{"formula": "wurtzite ZnO", "sg": "P63mc", "case": "Ag on Zn's site next to N on O's site, charge -1, spin 1/2, about C3v symmetry, nucleus: Zn with 1 N at 1.92 Å and 3 O at 1.99 to 2.02 Å, 1.92 Å from the atom with the most spin, mean of 3 alike", "xc": "DD-PBE0 on HSE06 geometries", "remark": "the isotropic part lacks core polarization", "isotropic ⁶⁷Zn hyperfine coupling a [MHz]": -19.4, "axial ⁶⁷Zn hyperfine coupling b (A∥ = a + 2b) [MHz]": -1.88}
{"formula": "wurtzite AlN", "sg": "P63mc", "case": "Ge on Al's site next to Zn on Al's site, charge -1, spin 1/2, about C1 symmetry, nucleus: Zn with 4 N at 2.01 to 2.06 Å, part of the defect, 3.24 Å from the atom with the most spin", "xc": "HSE", "remark": "this charge is never the stable one; the isotropic part lacks core polarization", "isotropic ⁶⁷Zn hyperfine coupling a [MHz]": 0.22, "axial ⁶⁷Zn hyperfine coupling b (A∥ = a + 2b) [MHz]": 0.06}